First-principles data

At the HSE06 (partly with r2SCAN force constants) + T-matrix and Boltzmann transport level, boron on the carbon site (B_{C}) in 4H-CSi (polytype 4H, cubic (k) C site, charge state -1, N_def = 1E20 cm^-3, carrier scattering of phonons omitted) (remark: the same calculation in r2SCAN missed its lab check on dopants that give free carriers; the defect's scattering is probably a little low; the change in the bonds probably reaches beyond the atoms calculated) shows an average rate of phonon scattering by defects at 2 THz from bond-stiffness changes alone of 0.012 ns⁻¹, an average rate of phonon scattering by defects at 3 THz from bond-stiffness changes alone of 0.060 ns⁻¹, an average rate of phonon scattering by defects at 4 THz from bond-stiffness changes alone of 0.19 ns⁻¹, an average rate of phonon scattering by defects at 6 THz from bond-stiffness changes alone of 1.2 ns⁻¹, an average rate of phonon scattering by defects at 8 THz from bond-stiffness changes alone of 9.1 ns⁻¹ and an average rate of phonon scattering by defects at 12 THz from bond-stiffness changes alone of 19 ns⁻¹. According to HSE06 (partly with r2SCAN force constants) + T-matrix and Boltzmann transport, manganese on the aluminum site (Mn_{Al}) in wurtzite AlN in P6_3mc, No. 186 (defect conc. 1E20/cm³, zero charge, 4 unpaired e⁻) (remark: the same calculation in r2SCAN missed its lab check; leaves out scattering by the defect's spin or reorientation) has an average rate of phonon scattering by defects at 2 THz from bond-stiffness changes alone of 1.1 ns⁻¹, an average rate of phonon scattering by defects at 3 THz from bond-stiffness changes alone of 5.9 ns⁻¹, an average rate of phonon scattering by defects at 4 THz from bond-stiffness changes alone of 22 ns⁻¹, an average rate of phonon scattering by defects at 6 THz from bond-stiffness changes alone of 120 ns⁻¹, an average rate of phonon scattering by defects at 8 THz from bond-stiffness changes alone of 79 ns⁻¹ and an average rate of phonon scattering by defects at 12 THz from bond-stiffness changes alone of 43 ns⁻¹.